Computed values

SevenNet-0 (machine-learned potential) gives In2SiF6 [Fm-3m] a longitudinal speed of sound in a polycrystal of 2.498 km/s, a transverse speed of sound in a polycrystal of 0.816 km/s and an elastic Debye temperature of 105.9 K. When SnTe (Fm-3m) is measured, the longitudinal speed of sound is 3250 m/s (ultrasonic pulse echo), the transverse speed of sound is 1.838 km/s and the Debye temperature is 184 K (from elastic constants, ultrasonic pulse echo). DFT-LDA predicts that rock-salt SnTe [Fm-3m] has a longitudinal speed of sound in a polycrystal of 3.763 km/s, a transverse speed of sound in a polycrystal of 2.260 km/s and an elastic Debye temperature of 238.1 K. PET-OMat-S (machine-learned potential) predicts that Mg4VN4 [P-43m] has a longitudinal speed of sound in a polycrystal of 8.651 km/s, a transverse speed of sound in a polycrystal of 4.992 km/s and an elastic Debye temperature of 712.5 K. PET-OMAD-S (machine-learned potential) predicts that BeTe [F-43m] has a longitudinal speed of sound in a polycrystal of 4.625 km/s, a transverse speed of sound in a polycrystal of 2.738 km/s and an elastic Debye temperature of 321.6 K. MACE-MPA-0 (machine-learned potential) gives Mg$_7$Ta [Fm$\bar{3}$m] a longitudinal speed of sound in a polycrystal of 4.921 km/s, a transverse speed of sound in a polycrystal of 2.660 km/s and an elastic Debye temperature of 320.1 K. EAM (force field) predicts that TaWCo$_4$ [F$\bar{4}$3m] has a longitudinal speed of sound in a polycrystal of 4.916 km/s, a transverse speed of sound in a polycrystal of 2.446 km/s and an elastic Debye temperature of 348.1 K. When Ni (Fm-3m) is measured, the longitudinal speed of sound is 5700 m/s (293 K), the transverse speed of sound is 2.96 km/s (polycrystal, 293 K) and the Debye temperature is 375 K (fcc). EAM (force field) predicts that face-centered cubic Ni has a longitudinal speed of sound in a polycrystal of 5.729 km/s, a transverse speed of sound in a polycrystal of 3.092 km/s and an elastic Debye temperature of 463.4 K. MACE-MPA-0 (machine-learned potential) predicts that YPdSn [F$\bar{4}$3m] has a longitudinal speed of sound in a polycrystal of 3.591 km/s, a transverse speed of sound in a polycrystal of 1.609 km/s and an elastic Debye temperature of 184.7 K.